Computed values

Al3AsS2Se [Cm] | r²SCAN | density of states within about 0.2 eV of the Fermi level: 0.384 states/eV per atom